{"compound": "low-density non-crystalline InGaZnO4 (mass density 4.75 g/cm³)", "system": "O atom (of a hydroxyl; neighbours Zn at 2.09 Å (which has 4 O), Zn at 2.11 Å (4 O), In at 2.26 Å (6 O); H at 0.975 Å; 0.98 Å from the defect) at interstitial H (charge +1; as a hydroxyl; nearest metals Zn at 2.4 Å, In at 2.5 Å, Zn at 2.6 Å, Ga at 3.3 Å and Ga at 3.7 Å), convolved with a 1 eV broadening function, energies calibrated on the observed peak of ZnO", "method": "r²SCAN with a full core hole", "remark": "such values missed their lab check; a learned potential made the glass", "O K-edge absorption threshold (taken at a cross-section of 0.25 Mb) [eV]": 533.52, "centre of gravity of the oxygen K-edge X-ray absorption spectrum over 528–548 eV [eV]": 539.04, "energy of the 1st of 3 peaks in the oxygen K-edge X-ray absorption spectrum [eV]": 535.7, "O K-edge NEXAFS peak energy (2nd peak out of 3) [eV]": 536.9, "oxygen K-edge NEXAFS peak position (3rd peak out of 3) [eV]": 541.3}